crystal, space group, case, functional, remark, energy of formation [eV per atom]
GeSi2N4, Imma, -, DFT (r2SCAN), doubtful: it includes the strain energy of another functional's geometry, -0.75
MgIn2S4, Fd-3m, -, DFT-LDA, doubtful: it includes the strain energy of another functional's geometry, -0.93
PbCdI4, P2/m, "sheet, 1 layer", MACE-MPA-0+D3(BJ) (machine-learned potential), -, -0.85
Hf4Ta3NbRe4, P2/m, -, DFT (PBE), -, -0.33